Calculated properties

- a free-standing (111) film of 5 cation layers cut from cubic P-43m ZrO2, in-plane lattice relaxed, with areas as cut, bare, held to its symmetry: r2SCAN+rVV10 (remark: the same calculation in HSE06 missed its lab check; keeps its phase only while its symmetry is held; the k-mesh can miss a band edge) IE from the bulk valence band edge (higher-E_vac face) 7.77 eV, bulk-referenced ionization potential on the side with the lower vacuum level 7.66 eV
- a free-standing (111) film of 5 cation layers cut from monoclinic (P21/c) HfO2, with 5 H2O taken up on each face per 49 Å² cell: one-shot HSE06 on r2SCAN+rVV10 orbitals and geometries (remark: this method missed its lab check; some molecules are loosely bound and turn easily; sensitive to the arrangement of H; the k-mesh can miss a band edge) IE from the bulk valence band edge (two-face mean) 6.08 eV
- M-phase (P21/c) Hf0.5Zr0.5O2 (-101) film with 8 layers of metal ions and vacuum on both sides, Hf and Zr in alternate planes, with 1 × (O replaced by 2 Cl) on each face per 35 Å² cell: one-shot HSE06 on r2SCAN+rVV10 orbitals and geometries (remark: this method missed its lab check; the k-mesh can miss a band edge) IE from the bulk valence band edge (two-face mean) 9.73 eV
- freestanding (100) film of orthorhombic TiO2 (brookite, space group Pbca) with a thickness of 10 cation layers, indexed on a 9.2 × 5.4 × 5.1 Å cell, bare: one-shot HSE06 on r2SCAN+rVV10 orbitals and geometries (remark: this method missed its lab check; the k-mesh can miss a band edge) IE from the bulk valence band edge (two-face mean) 8.69 eV